Calculations on a cadmium-for-gallium substitution (next to 3 As and 1 Sb) in ordered GaAs<sub>0.5</sub>Sb<sub>0.5</sub> (P3m1, trigonal) (1 of 18 replaced) with PBE yield a substitution energy of 0.40 eV.
With LDA, we obtain for ordered Sn<sub>0.25</sub>Si<sub>0.75</sub>C (P-43m, cubic) an average high-frequency dielectric constant of 7.823, a directionally averaged long-wavelength refractive index of 2.797 and a n<sub>e</sub> − n<sub>o</sub> of 0.000.
With PBEsol, we obtain for the (11-20) surface of anti-CdCl2-type Cs<sub>2</sub>O (t<sub>film</sub> = 6.2 Å) a γ<sub>surf</sub> of 0.22 J m-2.
With r²SCAN+D3(BJ), we obtain for a nanosheet of Hf<sub>2</sub>TiS<sub>6</sub> (hafnium titanium sulfide) (C2/m, monoclinic) (number of layers: 2) a calculated band-gap energy of 0.86 eV.